Simulation summary

| compound | symmetry | case | method | result |
|---|---|---|---|---|
| KLi2VSe4 | I-42m | - | HSE06 | E_form -1.08 eV atom⁻¹ |
| Co2MnNiB2 | Fmm2 | +2.25% shear strain between [001] and [100] | r²SCAN | avg. NN distance rNN 2.126 Å; minimum first-shell distance around Ni 2.151 Å; maximum distance from Ni to its first-shell neighbors 2.730 Å |